First-principles data

r²SCAN+SOC run on Sn₃InSe₄ (P4/mmm), neutral point defect V_{Se} (next to 6 Sn), 32 atoms per supercell, pure elements as reference (remark: doubtful: it includes the strain energy of another functional's geometry) finished: formation energy E_f = 2.13 eV
r²SCAN+D3(BJ)-ATM+SOC run on TiGa6 (P63/mmc), neutral Ga-on-Ti antisite, 28-atom cell, Ga-rich finished: formation energy E_f = 1.56 eV